DFT results

Compound & Space group & Case & Functional & Remark & Result \\
\hline
(100)-oriented Fe$_{7}$Co surface & I4/mmm, tetragonal & thickness t = 9.9 Å & r²SCAN & - & work function φ 4.91 eV \\
(001)-oriented Mg$_{2}$Ni$_{4}$C surface & I4$_{1}$/amd, tetragonal & thickness t = 16.8 Å & r²SCAN & - & mean density of states in a window of roughly ±0.2 eV centred on E$_{F}$ 0.613 states/eV per atom \\
(010)-oriented Ag$_{2}$AsSe$_{3}$ surface & Imm2, orthorhombic & thickness t = 12.0 Å & HSE06 & doubtful: it includes the strain energy of another functional's geometry & surface energy σ 0.17 J m-2 \\
Mg$_{2}$LaNbN$_{4}$ & Pmn2$_{1}$, orthorhombic & substitutional Ba impurity at the La site, 1/4 substitution & PBEsol & - & lattice constant a 7.481 Å; cell parameter along the b axis 5.860 Å; c-axis length 5.468 Å; avg. dopant–NN distance (4 neighbors) 2.617 Å; atomic volume change ΔΩ/Ω$_{0}$ 1.028 % \\